First-principles data

diamond(100)-(2×1), with one H on each dimer atom, after replacing 1.0 H per nm² by F, 1.01 nm² surface cell; r2SCAN+rVV10 (remark: from a provisional projection); ⟨ICOHP⟩ of intact C–C back bonds, before modification, surface C sites taking up 1 added F: -10.07 eV; mean ICOHP of the intact C–C back bonds after modification, for surface C bonded to 1 added F: -10.38 eV